r²SCAN gives an O atom (bonded to 1 In, 1 Ga and 1 Zn; 3.26 Å from the defect) at an O vacancy holding one H (charge +1; as H on metal; the missing O was bonded to 1 Ga and 2 Zn; nearest metals Ga at 1.9 Å, Zn at 2.1 Å, Zn at 2.2 Å, Zn at 3.0 Å and Ga at 3.0 Å) in a-InGaZnO<sub>4</sub> (low density, 5.24 g/cc) (remark: not checked against measurements; a learned potential made the glass; includes a lasting rearrangement of the glass; without the cell's charged background, about 0.2 eV higher per unit of positive charge; with the core hole its sign may differ) an initial-state chemical shift of the O 1s binding energy from its mean in the defect-free film of 0.00 eV and an O 1s BE shift (initial state only, same atom, defective minus pristine) of 0.46 eV.